We ran DFT (r2SCAN) on Sr6Ga2Sn in Immm and found that its nearest-neighbour Ga–Ga distance is 2.50 Å, its minimum strontium–gallium bond distance d_min is 3.25 Å and its minimum strontium–tin bond distance d_min is 3.50 Å. When Ca8ZnIn2 in Immm is calculated with DFT (r2SCAN), the nearest-neighbour Ca–Ca distance is 3.20 Å, the minimum calcium–indium bond distance d_min is 3.34 Å and the minimum calcium–zinc bond distance d_min is 3.37 Å. When Mo2SbO8 in C2/m is calculated with r²SCAN+U+rVV10, the minimum molybdenum–oxygen bond distance d_min is 1.77 Å and the minimum antimony–oxygen bond distance d_min is 1.97 Å. When AgCuLa6 in I4/mmm is calculated with DFT (r2SCAN), the minimum lanthanum–silver bond distance d_min is 3.24 Å, the minimum lanthanum–copper bond distance d_min is 3.24 Å and the nearest-neighbour La–La distance is 3.67 Å. When Ba3NS in C2/c is calculated with r²SCAN+rVV10, the minimum barium–nitrogen bond distance d_min is 2.61 Å and the minimum barium–sulfur bond distance d_min is 3.06 Å. When Ti2CoAl in I4/mmm is calculated with DFT (r2SCAN), the minimum cobalt–aluminum bond distance d_min is 2.51 Å, the minimum titanium–cobalt bond distance d_min is 2.52 Å and the nearest-neighbour Ti–Ti distance is 2.86 Å. We ran DFT (r2SCAN) on Rb2KHg3F12 in P-1 and found that its minimum mercury–fluorine bond distance d_min is 2.03 Å, its minimum potassium–fluorine bond distance d_min is 2.66 Å and its minimum rubidium–fluorine bond distance d_min is 2.75 Å. We ran r²SCAN+rVV10 on Ba5PSb2 in Pnma and found that its minimum barium–phosphorus bond distance d_min is 3.16 Å and its minimum barium–antimony bond distance d_min is 3.56 Å. When ClNNp in R-3m is calculated with r²SCAN+rVV10, the minimum neptunium–nitrogen bond distance d_min is 2.27 Å and the minimum neptunium–chlorine bond distance d_min is 2.86 Å. When Co3Cr3O16Te2 in Cm is calculated with r²SCAN+U, the minimum chromium–oxygen bond distance d_min is 1.81 Å, the minimum cobalt–oxygen bond distance d_min is 1.87 Å and the minimum tellurium–oxygen bond distance d_min is 1.89 Å. We ran DFT (r2SCAN) on K2Np2O7Tl in Cc and found that its minimum neptunium–oxygen bond distance d_min is 1.91 Å, its minimum potassium–oxygen bond distance d_min is 2.65 Å and its minimum thallium–oxygen bond distance d_min is 3.04 Å. We ran DFT (r2SCAN) on manganese mononitride (MnN) in P63/mmc and found that its minimum manganese–nitrogen bond distance d_min is 2.01 Å. When BaIrLa2 in R3m is calculated with DFT (r2SCAN), the minimum barium–lanthanum bond distance d_min is 4.31 Å. We ran DFT (r2SCAN) on LaSrZn in I4mm and found that its minimum lanthanum–zinc bond distance d_min is 3.16 Å and its minimum strontium–zinc bond distance d_min is 3.38 Å. We ran r²SCAN+rVV10 on F7N2Pu2 in Cmmm and found that its nearest-neighbour N–N distance is 1.10 Å and its minimum plutonium–fluorine bond distance d_min is 2.26 Å. When GeLa6N4 in Cmcm is calculated with DFT (r2SCAN), the minimum lanthanum–nitrogen bond distance d_min is 2.52 Å and the minimum lanthanum–germanium bond distance d_min is 3.05 Å.